Calculated properties

* MgFeF6 [P-1, no. 2]: hybrid DFT (HSE06) calculated band gap 2.2 eV